rev-vdW-DF2 predicts that SrAgI5Br (space group P1, triclinic) (remark: doubtful: it includes the strain energy of another functional's geometry) has a ΔH_mix relative to SrAgBr6 (P-1) and SrAgI6 (P-1) of 9.924 meV per atom.